DFT results

Crystal & System & Theory & Quadrupole coupling eQVzz/h of ²⁷Al [MHz] & Net spin on the atom (in its Voronoi cell) [electrons] \\
\hline
2H-AlN & nitrogen–scandium complex (N_i–Sc_Al), charge 0, spin 1/2, about Cs symmetry, nucleus: Al with 5 N at 1.88 to 2.03 Å, 2.01 Å from the atom with the most spin & DD-PBE0 on HSE06 geometries & 11.6 & 0.021 \\